Simulation summary

compound; space group; system; theory; highest phonon energy [meV]
ZrTiN₂; No. 166; -; r2SCAN; 69
YCuSi; No. 194; -; r2SCAN; 45
Zr₅CuBi₃; No. 193; -; r2SCAN; 30
Sc₃SiSe₂; No. 15; -; r2SCAN; 44
Pd2Sn; Pnma; -; PBEsol with spin–orbit coupling; 26
delafossite CoPdO2; R-3m; -; r2SCAN; 90
ScCuGa₂; No. 63; -; r2SCAN; 33
MgCd₃Te₄; No. 215; CB electrons; PBEsol on HSE06 bands with spin–orbit coupling; 32